DFT results

The (100) surface of Y$_3$CBi (space group P4/mbm) (3.4 Å thick film) was studied in DFT-LDA, where its density of states within about 0.2 eV of the Fermi level equals 1.206 states/eV per atom.
Within PET-OMat-S (machine-learned potential), MgTl2SiTe3Se (space group No. 8) is found to have a shear modulus (Hill average) of 9.12 GPa, a Young's modulus (Hill average) of 23.08 GPa, a highest zone-centre vibration of the computed cell of 371.8 cm⁻¹, an energy of mixing from MgTl2SiTe4 and MgTl2SiSe4 in the I-42m structure of 1.339 meV/atom, a Poisson's ratio (Hill average) of 0.265 and a longitudinal speed of sound in a polycrystal of 2.188 km/s.
Within r2SCAN+D4, Zn$_5$MgO$_6$ (space group C2/m) (remark: doubtful) is found to have a hole mass (harmonic mean over directions) of 0.830 m_e.
The (110) surface of Heusler CuNi$_2$Sb (8.3 Å thick film) was studied in r2SCAN meta-GGA, where its surface energy equals 1.02 J/m2.
Within SOGGA, Sn$_{11}$GaAu$_8$Pt$_4$ (space group C2) is found to have a density of states within about 0.4 eV of the Fermi level of 0.394 states/eV per atom.
Antimony on the germanium site in inverse Heusler CoMn$_2$Ge (1/8 substitution) was studied in PET-OMat-S (machine-learned potential), where its substitution energy equals 1.05 eV.
A thin film exposing the (001) face of Ni$_2$Pt (thickness ≈ 11 Å, Co substituted for the outermost Ni) was studied in r2SCAN meta-GGA (remark: doubtful), where its net magnetic moment equals 0.89 μB/atom.
Within HISS, the (11-20) surface of HCoOCl (space group P63mc) (4.9 Å film) (remark: doubtful: it includes the strain energy of another functional's geometry) is found to have a surface energy of 0.35 J/m2.
Within rVV10, a two-dimensional crystal of Hf$_2$S$_3$Te (space group C2/m) (3L) is found to have a cleavage energy of 0.39 J/m2.
Within WC, K$_4$Rb$_8$As$_3$P (space group Imm2) (remark: doubtful: it includes the strain energy of another functional's geometry) is found to have an energy of mixing from Rb2KAs and Rb2KP in the P63/mmc structure of 0.668 meV/atom.
A neutral titanium vacancy (site 6 of 7) in VTi$_7$C$_2$N$_6$ (space group P1) (supercell size: 32 atoms) was studied in DFT-LDA, where its density of states within about 0.4 eV of the Fermi level equals 0.386 states/eV per atom.
Within HISS, Y4CuSeS2 (space group P2/m) is found to have a density of states within about 0.4 eV of the Fermi level of 0.423 states/eV per atom.
Cu$_2$Rb$_2$STe (space group Amm2) was studied in HSE06 hybrid DFT, where its calculated widest gap near the Fermi level equals 2.512 eV and its calculated gap between filled and empty levels equals 2.512 eV.
A neutral yttrium vacancy in In$_2$Y$_6$O (space group Fm$\bar{3}$m) (supercell size: 36 atoms) was studied in DFT-LDA, where its density of states within about 0.4 eV of the Fermi level equals 0.876 states/eV per atom.
Within HISS, a neutral tungsten-on-tantalum antisite defect (site 1 of 2) in WNbTa$_2$S$_8$ (space group Pmm2) (supercell size: 24 atoms) is found to have a density of states within about 0.4 eV of the Fermi level of 0.333 states/eV per atom.
Within HISS, the (100) surface of RhInO$_3$ perovskite (10.8 Å thick film) is found to have a calculated band gap of 2.69 eV.
A neutral hydrogen vacancy (site 4 of 4) in α′-alane (supercell size: 72 atoms) was studied in PBEsol+D3(BJ), where its net spin moment of the cell equals 1 μB and its largest spin moment on one atom equals 0.079 μB.
Pt$_4$ZrS$_5$Se$_5$ (space group Cm) was studied in r2SCAN+D3(BJ), where its mean spacing of the layers equals 5.629 Å.
Within r2SCAN+SOC, Ni$_2$HfSi$_2$ (space group P4/nmm) is found to have a density of states within about 0.4 eV of the Fermi level of 0.421 states/eV per atom.
Within MACE-MPA-0 (machine-learned potential), CoMo$_2$B$_2$ (space group Immm) is found to have a formation energy of -0.51 eV/atom.
Within r2SCAN meta-GGA, nickel diphosphide (space group Pnnm) is found to have a lattice constant a of 4.360 Å, a lattice constant b of 5.450 Å and a lattice constant c of 3.464 Å.
Within GGA-PBEsol, a neutral strontium-on-calcium antisite defect in Ti$_2$CaSrO$_6$ (space group I$\bar{4}$2m) (relative to the pure elements, supercell of 40 atoms) is found to have a formation energy of -0.07 eV.
Within HSE06 hybrid DFT, the (101) surface of MnGe$_2$ (space group I4/mcm) (13.2 Å thick film) is found to have a net magnetic moment of 1.07 μB/atom.
Within MS2, Pd substituting for Ta in Ta2O5 (space group Cmmm) (25% Pd) is found to have a calculated widest gap near the Fermi level of 0.785 eV and a calculated gap between filled and empty levels of 0.159 eV. Experimentally, undoped Ta2O5 (phase not stated) has a band gap of 3.9 eV.